Simulation summary

We ran DFT (r2SCAN) on orthorhombic YScGe2 (Pmc2_1) and found that its unit cell dimension a is 3.849 Å, its lattice parameter b is 5.618 Å and its lattice constant c is 7.754 Å.
We ran DFT (r2SCAN) on Sn3Si3N8 (Cc) and found that its average volume per atom is 13.3 Å³ per atom.
When zinc substituting for gallium in tetragonal Cu2MnGaSe4 (I-42m) (1 in 4) is calculated with DFT (r2SCAN), the density of states N(E) averaged over approximately EF ± 0.4 eV is 0.367 states/eV per atom, the degree of spin polarisation around EF is 65.05 %, the M_tot per cell is 15 μ_B and the largest on-site spin moment is 4.095 μ_B.
When monoclinic Al8P5As3 (Pm) is calculated with DFT (PBEsol), the calculated energy gap is 1.24 eV.
When vanadium substituting for molybdenum in orthorhombic MoPt2Si3 (Pmc2_1) (1 in 4) is calculated with DFT (r2SCAN), the unit cell dimension a is 3.488 Å, the lattice parameter b is 9.168 Å, the lattice constant c is 5.482 Å, the average nearest-neighbor distance at the 10-coordinate dopant site is 2.630 Å and the relative variation of the volume per atom is -0.715 %.
We ran HSEsol on triclinic RbKCl4 (P-1) (remark: doubtful: it includes the strain energy of another functional's geometry) and found that its ΔH_mix relative to KCl2 (C2/m) and RbCl2 (C2/m) is 3.982 meV per atom.
When germanium substituting for tin in tetragonal Cs2ZnSnTe4 (I-42m) (1 in 4) is calculated with DFT (PBEsol), the calculated largest spacing between adjacent energy levels near the Fermi level is 0.657 eV and the calculated HOMO-LUMO energy gap ΔEHL is 0.657 eV.
When orthorhombic KNa4I5 (Immm) is calculated with DFT (PBEsol), the calculated largest spacing between adjacent energy levels near the Fermi level is 3.538 eV and the calculated HOMO-LUMO energy gap ΔEHL is 3.538 eV.
When the (11-20) facet of rhombohedral RbBrF2 (R-3m) (4.6 Å film) is calculated with PET-MAD-S 1.6 (machine-learned potential), the specific surface energy is 0.16 J/m2.
We ran HISS on a neutral zinc interstitial in monoclinic SnZnO2 (Pm) (32-atom cell) and found that its calculated largest spacing between adjacent energy levels near the Fermi level is 1.360 eV and its calculated HOMO-LUMO energy gap ΔEHL is 1.360 eV.
When the (10-10) facet of hexagonal Y3PtPd2Sn3 (P-62m) (6.4 Å film) is calculated with DFT (PBEsol), the density of states N(E) averaged over approximately EF ± 0.2 eV is 0.756 states/eV per atom.
We ran DFT (PBEsol) on a neutral gallium vacancy defect in trigonal MgRhGa (P31m) (27-atom cell, from the pure elements) and found that its E_form is 2.01 eV.
When MoO3 (Cc) is calculated with N12 (remark: doubtful), the formation energy from the elements is -1.90 eV/atom. Experimentally, MoO3 (Pnma) has a formation enthalpy of -755 kJ/mol, or -1.956 eV/atom (298 K).
When the (001) facet of orthorhombic CaZrO3 (5.6 Å film) is calculated with DFT (r2SCAN), the EA is 1.94 eV.
We ran hybrid DFT (HSE06) on a neutral silver vacancy defect in orthorhombic PtAu4Ag (Cmc2_1) (36-atom cell, from the pure elements) (remark: doubtful: it includes the strain energy of another functional's geometry) and found that its E_form is 0.95 eV.
When a neutral strontium vacancy defect in rhombohedral Sr2PtNiO6 (R-3) (40-atom cell, from the pure elements) is calculated with DFT (r2SCAN), the E_form is 8.90 eV.
When LiCaUF8 (I-4) is calculated with PBEsol+U+D3(BJ)-ATM, the largest on-site spin moment is 0.864 μ_B.
We ran MS1 on a (100) film of Ca2Pd2Bi (about 8 Å thick (on the ordered crystal's own axes), with Ba for the outermost Ca) and found that its workfunction is 1.92 eV.
When a neutral indium vacancy defect (4-fold site) in triclinic Sr3In7Ga4 (P-1) (28-atom cell) is calculated with optB88-vdW, the density of states N(E) averaged over approximately EF ± 0.4 eV is 0.389 states/eV per atom.
When a neutral nickel vacancy defect in tetragonal LiNi2P2 (I4/mmm) (25-atom cell) is calculated with HSEsol, the density of states N(E) averaged over approximately EF ± 0.4 eV is 0.370 states/eV per atom.
When the (100) surface of BaFeSi3 (I4mm) (8.5 Å film) is calculated with DFT (r2SCAN) (remark: doubtful), the workfunction is 3.23 eV.
When a two-dimensional crystal of Bi2Sb2Te3Se3 is calculated with DFT (r2SCAN) (remark: doubtful), the ionization energy is 5.43 eV.
We ran BEEF-vdW on the (010) facet of orthorhombic HgZn2O3 (Fdd2) (10.2 Å film) and found that its ionization energy is 5.91 eV.
When orthorhombic Ga2Te5 (Cmc2_1) is calculated with MVS, the electron effective mass m* is 0.35 m_e.
When the (11-20) facet of rhombohedral CsLaTe2 (R-3m) (14.1 Å film) is calculated with hybrid DFT (HSE06), the EA is 2.41 eV.
We ran r2SCAN+rVV10 on monoclinic HfTiMo2N4 (C2/m) and found that its average volume per atom is 10.4 Å³ per atom.
When a neutral fluorine vacancy defect in rhombohedral PdF3 (R-3c) (32-atom cell, Pd-rich) is calculated with DFT (r2SCAN), the E_form is 0.75 eV.
We ran hybrid DFT (HSE06) on sulfur substituting for oxygen (site 1 of 3) in orthorhombic WO3 (Pbcm) (1 in 24) and found that its unit cell dimension a is 3.868 Å, its lattice parameter b is 7.630 Å, its lattice constant c is 7.619 Å, its average nearest-neighbor distance at the 2-coordinate dopant site is 2.332 Å and its relative variation of the volume per atom is 1.252 %.
When Sr2PtZn (Amm2) is calculated with DFT (r2SCAN), the density of states N(E) averaged over approximately EF ± 0.4 eV is 0.532 states/eV per atom.
We ran DFT (r2SCAN) on a neutral scandium vacancy defect (9-fold site) in tetragonal Sc2Zr2BiAs (I4mm) (30-atom cell) and found that its average outward displacement of the defect's nearest neighbors is 0.003 Å and its maximum displacement of a host atom from its unrelaxed position is 0.119 Å.
We ran PET-OMat-S (machine-learned potential) on neutral antisite magnesium on the sodium sublattice in tetragonal NaMg2AlS4 (I-42m) (64-atom cell, from the pure elements) and found that its E_form is 0.11 eV.
We ran DFT (r2SCAN) on Y2Pd6P3 (P31m) and found that its density of states N(E) averaged over approximately EF ± 0.4 eV is 0.414 states/eV per atom.